Calculated properties

Within HSE06 hybrid DFT, Au2GaBO4 (space group I-4) is found to have a calculated least direct gap of 0.73 eV and a calculated band gap with spin-orbit coupling of 0.19 eV.
the sodium lutetium oxide NaLuO2 (space group R-3m) was studied in HSE06 hybrid DFT, where its calculated least direct gap equals 5.59 eV and its calculated band gap with spin-orbit coupling equals 5.55 eV.